Calculations on the (010) surface of CuNi3Sn2Sb in Cm (slab thickness = 4.0 Å) with PBEsol yield a mean density of states in a window of roughly ±0.2 eV centred on E_F of 0.927 states/eV per atom. With PBEsol, we obtain for a neutral magnesium-on-germanium antisite in BaMg4GeSi2 in P4/mmm (pure-element reservoirs, 32-atom supercell) a ΔE_f of 2.2 eV. With HSE06, we obtain for the (010) surface of CdZnO2 in Cmc2_1 (slab thickness = 6.3 Å) an E_vac − E_VBM of 6.1 eV. Calculations on the (110) surface of Ag4SbSe4 in C2/m (slab thickness = 11.0 Å) with r2SCAN (remark: doubtful: it includes the strain energy of another functional's geometry) yield a surface energy γ of 0.1 J m-2. With r2SCAN, we obtain for a neutral Ge interstitial in Ge3Si2 in C2/c (50-atom cell) a displacement d_max of the most displaced host atom of 0.131 Å. Calculations on the (11-20) surface of CsLiSnCl6 in P312 (slab thickness = 9.8 Å) with HSE06 yield a ⟨d_NN⟩ of 2.467 Å, a separation of the film's two opposite outermost atomic planes of 9.960 Å and a closest atom–atom distance of 2.167 Å. Calculations on Cd substituting for Pb (3-fold site) in Pb3O4 in P42/mbc (1 in 12) with N12 (remark: doubtful: it includes the strain energy of another functional's geometry) yield a substitution energy of 1.0 eV. With PBEsol, we obtain for gallium-site tin in CuHg2GaSe4 in I-4 (1/5 substitution) a substitution energy of 1.1 eV. Calculations on Hf3Pt2PdZnIn2 in Amm2 with PBEsol yield a mean density of states in a window of roughly ±0.2 eV centred on E_F of 0.292 states/eV per atom, a Hill-averaged shear modulus G_H of 71.29 GPa, a VRH Young's modulus of 185.7 GPa, a Hill-averaged Poisson ratio of 0.302, a longitudinal wave velocity of the polycrystalline aggregate of 4.304 km s⁻¹ and a transverse acoustic velocity v_T in polycrystalline form of 2.291 km s⁻¹. With HSE06, we obtain for the (010) surface of Ta3W2Mo2 in P-1 (slab thickness = 11.9 Å) a mean density of states in a window of roughly ±0.2 eV centred on E_F of 0.686 states/eV per atom. Calculations on Mg substituting for Si (9-fold site) in Nb5Si3 in Fmmm (1 in 12) with r2SCAN yield a lattice parameter a of 9.366 Å, a b-axis length of 9.347 Å, a c of 11.89 Å, an average distance from the impurity site to the 9 nearest atoms of 2.669 Å and a change in average atomic volume of 1.044 %. With SCAN+rVV10, we obtain for Hf2TaIr in P4/mmm a calculated energy band gap of 0.0 eV. With PBEsol, we obtain for the (100) surface of Be2Zn3SSe4 in I-4m2 (slab thickness = 5.7 Å) a surface energy γ of 0.5 J m-2. With WC, we obtain for the (100) surface of SnAs in I4mm (7.9 Å film) a work function of 4.5 eV. Calculations on As substituting for P (4-fold site) in LaRh2P2 in Fmmm (1 in 12) with HSE06 yield a mean density of states in a window of roughly ±0.4 eV centred on E_F of 0.292 states/eV per atom. With PET-OMAD-S (machine-learned potential), we obtain for Pt4AgZn5 in P4/mmm a volume per atom of 14 Å3/atom. Calculations on a neutral vacancy on the rubidium sublattice in Rb2OsF6 in P-3m1 (27-atom host supercell) with HSE06 (remark: doubtful: the cell's symmetry or starting geometry may have kept it from a lower structure) yield a largest local magnetic moment (spin contribution) of 1.909 Bohr magnetons. With SevenNet-0 (machine-learned potential), we obtain for Si substituting for Ga (next to 3 As and 1 P) in InGa3PAs3 in Pmm2 (1 in 12) a substitution energy of 0.6 eV. Calculations on Zr4Zn2In5 in P2/m with SOGGA11 yield a mean density of states in a window of roughly ±0.4 eV centred on E_F of 0.502 states/eV per atom. With r2SCAN, we obtain for Zr6RuTeSe in P-6 a transverse acoustic velocity v_T in polycrystalline form of 2.794 km s⁻¹ and an elastic-constant Debye temperature T_D of 337.5 K. Calculations on a neutral Se vacancy (site 3 of 7) in TaW3SSe7 in Cm (24-atom cell, from the pure elements) with rev-vdW-DF2 (remark: doubtful: it includes the strain energy of another functional's geometry) yield a ΔE_f of 2.5 eV. Calculations on Pt2Al in Pnma with N12 yield a mean density of states in a window of roughly ±0.4 eV centred on E_F of 0.357 states/eV per atom. Calculations on MnAgIn2Te4 in I-42m with PBEsol yield a lattice parameter a of 6.483 Å and a c of 12.53 Å. With r2SCAN, we obtain for Ti2NbIn in P4/mmm a lattice parameter a of 3.361 Å and a c of 6.479 Å.